## CrB-type ScSi [Cmcm]
r2SCAN with the coupling to phonons results
electronic heat capacity coefficient γel (r2SCAN functional): 2.86 mJ/(mol K²)

## In3Au2 [P6_3/mmc]
r2SCAN with the coupling to phonons results
electronic heat capacity coefficient γel (r2SCAN functional): 6.52 mJ/(mol K²)

## InRhZr [P-62m]
r2SCAN with the coupling to phonons results
electronic heat capacity coefficient γel (r2SCAN functional): 12.56 mJ/(mol K²)

## HoScRu2B4 [Pmn21]
r2SCAN with the coupling to phonons results
electronic heat capacity coefficient γel (r2SCAN functional): 24.32 mJ/(mol K²)

## La4Sb3 [I4/mmm]
r2SCAN with the coupling to phonons results
electronic heat capacity coefficient γel (r2SCAN functional): 18.85 mJ/(mol K²)

## InNb3TiZr [P4mm]
r2SCAN with the coupling to phonons results
electronic heat capacity coefficient γel (r2SCAN functional): 32.96 mJ/(mol K²)

## TaTi4N5 [I4/m]
r2SCAN with the coupling to phonons results
electronic heat capacity coefficient γel (r2SCAN functional): 18.05 mJ/(mol K²)

## Nb5C4N [R3m]
r2SCAN with the coupling to phonons results
electronic heat capacity coefficient γel (r2SCAN functional): 17.14 mJ/(mol K²)

## PbNb4Zr2 [I4/mmm]
r2SCAN with the coupling to phonons results
electronic heat capacity coefficient γel (r2SCAN functional): 28.72 mJ/(mol K²)

## HfTaN2 [Pbcm]
r2SCAN with the coupling to phonons results
electronic heat capacity coefficient γel (r2SCAN functional): 3.82 mJ/(mol K²)

## Cu2GeSb [P-6m2]
r2SCAN with the coupling to phonons results
electronic heat capacity coefficient γel (r2SCAN functional): 5.12 mJ/(mol K²)

## AlNi2Si [Fm-3m]
r2SCAN with the coupling to phonons results
electronic heat capacity coefficient γel (r2SCAN functional): 3.66 mJ/(mol K²)